Simulation summary

We ran PET-OMAD-S+D3(BJ) (machine-learned potential) on NaTlZnS$_{2}$ [C2/m, No. 12] and found that its compression modulus is 38 GPa. We ran HSE06 on ordered Cs$_{0.75}$K$_{0.25}$I [Cmmm, No. 65] and found that its compression modulus is 9 GPa. We ran PBEsol on ZnC4H4Se4 [C2] and found that its compression modulus is 16 GPa. When SrScAs [P4/nmm] is calculated with MACE-MPA-0 (machine-learned potential), the compression modulus is 24 GPa. We ran MACE-MPA-0 (machine-learned potential) on Sr2Cu2HfSe5 [C2/m] and found that its compression modulus is 44 GPa. We ran SevenNet-0 (machine-learned potential) on Cu2TiTe3 [Imm2] and found that its compression modulus is 42 GPa. We ran MACE-MPA-0 (machine-learned potential) on PdInSb [Fmmm] and found that its compression modulus is 79 GPa. We ran PET-OMAD-S (machine-learned potential) on MgZrIrAl [F-43m, No. 216] and found that its compression modulus is 139 GPa. We ran PET-OMAD-S+D3(BJ) (machine-learned potential) on Na2AgP [Cmcm] and found that its compression modulus is 40 GPa. When ordered CdS$_{0.4}$Te$_{0.6}$ [I-4m2, No. 119] is calculated with PBEsol, the compression modulus is 48 GPa. We ran HSE06 on ordered Y$_{3}$Sn$_{0.5}$Si$_{0.5}$C [Fm-3m, No. 225] and found that its compression modulus is 89 GPa. We ran MACE-MPA-0 (machine-learned potential) on Hf$_{5}$Sc$_{3}$In [Fmm2, No. 42] and found that its compression modulus is 81 GPa. We ran PBEsol on Ba$_{3}$La [P4/mmm, No. 123] and found that its compression modulus is 12 GPa. When PdAl$_{2}$ [Fm-3m, No. 225] is calculated with r²SCAN, the compression modulus is 122 GPa. We ran PET-OMAD-S (machine-learned potential) on L12 Pd$_{3}$Sn [Pm-3m, No. 221] and found that its compression modulus is 169 GPa. When KGaSi [P6$_{3}$/mmc, No. 194] is calculated with PBEsol, the compression modulus is 36 GPa. We ran PET-OMAD-S (machine-learned potential) on ordered In$_{0.375}$Ga$_{0.625}$Sb [R3m, No. 160] and found that its compression modulus is 43 GPa. When Ba2CuAuO4 [P4/mmm] is calculated with SevenNet-0 (machine-learned potential), the compression modulus is 68 GPa. When SrZn2InGa [I4mm] is calculated with PBEsol, the compression modulus is 55 GPa. When Ca$_{2}$AuGa$_{3}$ [Cm, No. 8] is calculated with PBEsol, the compression modulus is 64 GPa. When Nb$_{4}$TiMo$_{3}$ [P4/mmm, No. 123] is calculated with PBEsol, the compression modulus is 202 GPa. We ran PET-MAD-S 1.6 (machine-learned potential) on ordered GaP$_{0.4}$As$_{0.4}$Sb$_{0.2}$ [R3m, No. 160] and found that its compression modulus is 65 GPa. We ran SevenNet-0 (machine-learned potential) on TaPSe [Immm, No. 71] and found that its compression modulus is 133 GPa. When WTa3C4 [Amm2] is calculated with PET-OMAD-S (machine-learned potential), the compression modulus is 248 GPa.